PET-OMAD-S (machine-learned potential) predicts that rhombohedral Al₄C₃ (-1.2% uniaxial strain along [11-20]) has an average κL at room temperature of 21.77 W m⁻¹ K⁻¹, a κL (⊥ c, 300 K) of 23.44 W m⁻¹ K⁻¹, a c-axis lattice thermal conductivity at room temperature of 18.44 W m⁻¹ K⁻¹ and a κl,avg (300 K, no isotope scattering) of 21.82 W m⁻¹ K⁻¹.